DFT results

ordered In0.75Al0.25P (I-42m), wavelength: 470, thickness: 500, diameter: 20, bias: 1.2, gap: HSE06, bands: semilocal by a photodiode's simulation (drift-diffusion, with HSE06's gap and AMSET on r2SCAN's bands) => photodiode quantum efficiency (QE) at 470 nm 93 %